First-principles data

1. GaInS2 in R3m, two-dimensional (2D) nanosheet, N = 3 layers: PBE+D3(BJ) mean electron mass 0.21 electron masses
2. TiO2 in Imma, Er incorporated on the Ti sublattice (Er_Ti), +3% biaxial strain in the (100) plane, 1/10 doping: r2SCAN net spin moment of the cell 4 μB, largest spin moment on one atom 3.287 μB